First-principles data

Sb3AsO6 (space group P21) was studied in rSCAN (remark: doubtful: it includes the strain energy of another functional's geometry), where its As2O3–Sb2O3 mixing energy (P21/c endmembers as reference) equals -0.303 meV atom⁻¹.

Within MACE-MPA-0+D3(BJ) (machine-learned potential), stibioclaudetite (SbAsO3) is found to have an As2O3–Sb2O3 mixing energy (P21/c endmembers as reference) of -28.19 meV atom⁻¹.